DFT results

In5AlN6 in R3 by r2SCAN -> theoretical electronic band gap 0.6 eV